Simulation summary

| crystal | system | theory | Sn 5s share of the orbital emptied by vertical ionization [%] | Sn 5p share of the orbital emptied by vertical ionization [%] | O 2p share of the orbital emptied by vertical ionization [%] | N 2p share of the orbital emptied by vertical ionization [%] | C 2p share of the orbital emptied by vertical ionization [%] | H 1s share of the orbital emptied by vertical ionization [%] |
|---|---|---|---|---|---|---|---|---|
| gaseous Sn(dmae)2 | name: bis(2-dimethylaminoethoxo)tin | ωB97M-V//ωB97X-D3(BJ) | 27 | 25 | 19 | 14 | 5 | 5 |